* FeCoPt3Ni3 [P-4m2, no. 115]: revPBE net magnetic moment μ 1.06 μ_B/atom
* La2ScAlO6 [R-3, no. 148]: DFT (PBEsol) ΔE_f -3.46 eV atom⁻¹
* WNiCuAl [P4mm, no. 99]: DFT (PBE) crystal density 10.54 g/cc, nearest-neighbor distance averaged over all atoms 2.541 Å, lattice parameter along the a axis 2.761 Å, c 6.881 Å, mean distance d_avg of the 14 nearest atoms from the W site 2.818 Å
* Ni2AsSb [P-6m2], +1.5% uniaxial strain along [11-20]: MACE-MPA-0 (machine-learned potential) cell volume per atom 16.2 Å³/atom
* FePdCo2 [P4/mmm, no. 123]: PET-OMat-S (machine-learned potential) stiffness matrix element C44 115.3 GPa, Poisson's ratio from the Hill-averaged bulk and shear moduli 0.303, longitudinal acoustic velocity (polycrystalline average) 5.371 km/s, aggregate shear-wave velocity V_S 2.856 km/s, elastic-constant Debye temperature T_D 411.2 K
* ScCd2 [I41/amd, no. 141], at the lattice parameters of ScZn2: DFT-LDA near-Fermi-level density of states (DOS, window half-width ≈ 0.4 eV) 0.689 states/eV per atom
* BaSrZr2O6 [Pmm2, no. 25], biaxially strained by -1.5% in the (001) plane: DFT (PBE) cell volume per atom 14.6 Å³/atom
* Sr3HfTiO7 [I4mm, no. 107], -1.5% [001] uniaxial strain: DFT (PBEsol) strain energy E_s 2.522 meV per atom, applied uniaxial stress (σ > 0 for tension) -3.809 GPa
* PbSiC2 [P3m1, no. 156]: PBE0 calculated E_g 2.29 eV
* ordered HgSe0.25Te0.75 [P-43m, no. 215], -3.6% [111] uniaxial strain: DFT (PBE) lowest zone-centre optic mode frequency (negative when imaginary) 13.04 cm-1
* TlGaPAs [Pmm2, no. 25], +2% [001] uniaxial strain: DFT (PBEsol) lowest zone-centre optic mode frequency (negative when imaginary) 48.47 cm-1
* WSSe, two-dimensional (2D) nanosheet: DFT (PBE) (remark: without LO-TO splitting) highest phonon wavenumber at q = 0 (without LO–TO splitting) 409 cm-1
* HfSc3N4 [Pm-3m, no. 221]: DFT (PBE) lattice parameter along the a axis 4.512 Å, crystal density 6.676 g/cc, nearest-neighbor distance averaged over all atoms 2.256 Å, shortest bond length from Hf to its first coordination sphere 2.256 Å, distance from hafnium to the furthest atom in its first coordination sphere 2.256 Å
* Ba4ZrMn3O12 [R-3m]: PBE+U ΔE_f -2.83 eV atom⁻¹
* SrPbTi2O6 [P4/mmm, no. 123], biaxially strained by +0.75% in the (001) plane: revTPSS strain energy E_s 1.238 meV per atom, mean in-plane stress σ_∥ (positive = tensile) 2.656 GPa
* Sc2InGaSe6 [R3]: SevenNet-0 (machine-learned potential) stiffness matrix element C44 13.55 GPa, Poisson's ratio from the Hill-averaged bulk and shear moduli 0.387, longitudinal acoustic velocity (polycrystalline average) 4.002 km/s, aggregate shear-wave velocity V_S 1.721 km/s, elastic-constant Debye temperature T_D 199.2 K